Computed values

formula	space group	case	functional	mean density of states in a window of roughly ±0.4 eV centred on EF [states/eV per atom]	strain energy per atom [meV per atom]	avg. in-plane stress (+ = tension) [GPa]
Sn4S2OSe3Te2	Pm	+2.4% biaxial strain in the (001) plane, other dimensions held	rev-vdW-DF2	0.292	9.937	2.514